Calculated properties

Compound, Space group, System, Theory, Remark, Result
(1 0 0)-oriented La3Cu surface, Pnma, d_slab = 7.0 Å, GGA-PBEsol, -, surface formation energy 0.93 J m⁻²
CdZnSe2, C2, "Bi_{Se} defect (next to 1 Cd and 3 Zn), sublattice concentration 1/18", DFT-LDA, "doubtful: the moment doesn't fit the electron count, so bands are partly filled on this k-mesh", total magnetization of the cell 0.625 μB; largest atomic spin magnetic moment 0.303 μB
ilmenite CdSnO3, R-3, "neutral C_{i} defect, relative to the pure elements, supercell of 40 atoms", HSE, doubtful: it includes the strain energy of another functional's geometry, energy of formation 5.52 eV
(1 1 0)-oriented Ba2CdTeO6 surface, Fm-3m, d_slab = 5.9 Å, GGA-PBEsol, -, surface formation energy 0.96 J m⁻²
(1 1 0)-oriented BaScCuTe3 surface, P21/m, d_slab = 7.6 Å, GGA-PBEsol, -, IP 4.20 eV
monoclinic AlNbO4, -, "Ta_{Al} defect, sublattice concentration 1/6", r²SCAN, doubtful, largest atomic spin magnetic moment 0.385 μB
Sc6PtBi2, P31m, "neutral Bi_{i} defect, supercell size: 27 atoms", MS-PBEl, -, density of states within about 0.4 eV of the Fermi energy 0.909 states/eV per atom
IrNi5Au2, Immm, -, GGA-PBEsol, doubtful, magnetic moment per atom 0.20 μB/atom
Mg2RhAu, P4/mmm, -, mBEEF, -, density of states within about 0.4 eV of the Fermi energy 0.266 states/eV per atom
BaSrMgS2I2, I4mm, -, HSE, -, VRH shear modulus G 17.93 GPa; VRH Young's modulus 45.63 GPa; Ba2MgS2I2–Sr2MgS2I2 mixing energy (I4/mmm endmembers as reference) 0.765 meV per atom; VRH Poisson's ratio 0.273; polycrystalline longitudinal sound velocity 3.625 km/s; transverse sound velocity v_t of the polycrystalline aggregate 2.026 km/s
SrY2F8, C2, -, SevenNet-0 (machine-learned potential), -, cell volume per atom 13.4 A^3/atom
Ba2AuSe, Cmcm, "I_{Se} defect, sublattice concentration 1/8", r²SCAN+SOC, -, density of states within about 0.4 eV of the Fermi energy 0.569 states/eV per atom